DFT results

At the r2SCAN+rVV10 level, the potassium nickel oxide K2NiO3 in #63 shows a net spin moment of 0.00 μB/atom.
According to r2SCAN, LiBaLaWO6 in I-4 has a net spin moment of 0.00 μB/atom.
According to r2SCAN, Pt7Pb in I4/mmm has a net spin moment of 0.00 μB/atom.
According to r2SCAN, the potassium lithium copper selenide KLi2CuSe2 in #129 has a net spin moment of 0.00 μB/atom.
According to r2SCAN+rVV10, GdKSiTe4 in #4 (remark: the magnetic order is undecided) has a net spin moment of 1.00 μB/atom.
At the r2SCAN+U+rVV10 level, the zinc manganese tungsten bromide ZnMnWBr7 in #5 shows a net spin moment of 0.00 μB/atom.
According to r2SCAN, FLuO in #129 has a net spin moment of 0.00 μB/atom.
According to r2SCAN+rVV10, C4N4O4Sr2 in #1 has a net spin moment of 0.00 μB/atom.
According to r2SCAN+rVV10, AlNdO6Te in #149 (remark: 4f moments left out) has a net spin moment of 0.00 μB/atom.
At the r2SCAN+rVV10 level, the manganese fluoride MnF3 in #15 shows a net spin moment of 1.00 μB/atom.
According to r2SCAN, the yttrium cobalt boride YCo4B4 in #137 (remark: the magnetic order is undecided) has a net spin moment of 0.00 μB/atom.
According to r2SCAN, O11S2TeZn3 in #1 has a net spin moment of 0.00 μB/atom.
According to HSE06, the potassium zinc phosphide KZnP in #194 has a net spin moment of 0.00 μB/atom.
At the r2SCAN level, CuCl2 in C2/c (remark: the magnetic order is undecided) shows a net spin moment of 0.00 μB/atom.
At the r2SCAN+rVV10 level, Ca2BrCl3 in I212121 shows a net spin moment of 0.00 μB/atom.
At the PBE level, MgFe3Ge2 in P6/mmm shows a net spin moment of 0.00 μB/atom.
At the PBE level, intermetallic CsBaIr in #62 shows a net spin moment of 0.00 μB/atom.
According to r2SCAN, GdHfI5Te in #10 has a net spin moment of 0.00 μB/atom.
At the PBE level, L21 AgAuZn2 shows a net spin moment of 0.00 μB/atom.
At the r2SCAN level, La2Y3Sb3As in P63/mcm shows a net spin moment of 0.00 μB/atom.
At the PBE level, B20 AuBe shows a net spin moment of 0.00 μB/atom.
According to PBE, FeCr3S6 in R-3 has a net spin moment of 0.20 μB/atom.
At the r2SCAN level, the lanthanum nickel hydride LaNiH7 in #194 shows a net spin moment of 0.00 μB/atom.
At the r2SCAN level, intermetallic RuPdGa2 in #225 shows a net spin moment of 0.00 μB/atom.
According to r2SCAN+U+rVV10, the rubidium silver iron chloride Rb2AgFeCl6 in #225 has a net spin moment of 0.00 μB/atom.
At the r2SCAN+rVV10 level, N7P4Rb in #62 shows a net spin moment of 0.00 μB/atom.
According to r2SCAN, the barium ytterbium tantalum oxide Ba2YbTaO6 in #225 has a net spin moment of 0.10 μB/atom.
According to r2SCAN, the barium nickel oxide BaNi3O6 in #162 has a net spin moment of 0.00 μB/atom.
At the r2SCAN level, LuIr2P2 in I4/mmm shows a net spin moment of 0.00 μB/atom.
At the PBE level, LuTaRu2Ge2 in P-62m shows a net spin moment of 0.00 μB/atom.
According to r2SCAN, Br3CoH3O in #4 has a net spin moment of 0.00 μB/atom.
According to r2SCAN+U, the lead nickel tungsten oxide Pb2NiWO6 in #146 has a net spin moment of 0.00 μB/atom.